Computed values

formula	system	functional	remark	stable charge state throughout the Si band gap [e]
an O dangling bond (backed by one Si) with Cl in place of the O near the interface of SiO2 on Si(001)	4.0 Å into the amorphous SiO2 from interface 1	HISS	one site in one model; shallow levels aren't counted	0.00